Calculated properties

PET-OMAD-S (machine-learned potential) run on YZrSb₂ (R3̄m) finished: average volume per atom = 26.0 Å3/atom
MACE-MPA-0 (machine-learned potential) run on Ta₅Ti₃C₄ (Cm) finished: average volume per atom = 13.6 Å3/atom
BEEF-vdW run on TiTe4 (P4/mcc) finished: average volume per atom = 30.5 Å3/atom
PET-OMAD-S (machine-learned potential) run on Sc₂AlGaN₄ (C2/m), biaxial ε∥ = +1.2%, (001) plane finished: average volume per atom = 10.1 Å3/atom
rev-vdW-DF2 run on Na₂CaSbH (P4/mmm) finished: average volume per atom = 21.5 Å3/atom
r2SCAN50 run on In₃AlP₃Sb (Pmm2) finished: average volume per atom = 25.7 Å3/atom
PBEsol0+SOC run on Ba₃CaSe₄ (Cmmm) finished: average volume per atom = 32.8 Å3/atom
HSE06+D3(BJ) run on Sn4S7Te (Pm) finished: average volume per atom = 22.9 Å3/atom
HSE06+D3(BJ) run on InSnS3 (P-31m) finished: average volume per atom = 23.3 Å3/atom
HSE06 run on Sn2Ge3C (P3m1), -1.2% biaxial strain in the (10-10) plane finished: average volume per atom = 22.0 Å3/atom
r2SCAN run on LiCaCoH6 (F-43m), +2% biaxial strain in the (110) plane finished: average volume per atom = 8.8 Å3/atom
r2SCAN run on LiTi₂Ir₃ (P4/mmm) finished: average volume per atom = 14.0 Å3/atom
mBEEF run on Y2BiO2 (I4/mmm), +3% uniaxial strain along [100] finished: average volume per atom = 20.5 Å3/atom
PET-OMat-S (machine-learned potential) run on GaAl3N4 (P3m1) finished: average volume per atom = 10.9 Å3/atom
r2SCAN run on Hf2RhAu (P4/mmm) finished: average volume per atom = 18.3 Å3/atom
BEEF-vdW run on InGaSbAs (Cc) finished: average volume per atom = 30.3 Å3/atom
PET-OMAD-S (machine-learned potential) run on Ti₃CN₂ (Cm) finished: average volume per atom = 9.8 Å3/atom
r2SCAN+rVV10 run on PdNiSi (P4/nmm) finished: average volume per atom = 12.5 Å3/atom
HSE06 run on TaMo₆ (R3̄m) finished: average volume per atom = 15.7 Å3/atom
MS-B86bl run on RhB (I4/mmm) finished: average volume per atom = 11.9 Å3/atom
optB88-vdW run on KAgPbF6 (P312) finished: average volume per atom = 18.7 Å3/atom
PET-OMAD-S (machine-learned potential) run on In2GaAlAs4 (R3m) finished: average volume per atom = 25.5 Å3/atom
r2SCAN run on PdPt₇Si₄ (I4̄2m) finished: average volume per atom = 15.4 Å3/atom
mBEEF run on Ca3MgCdAl (I4/mmm) finished: average volume per atom = 28.6 Å3/atom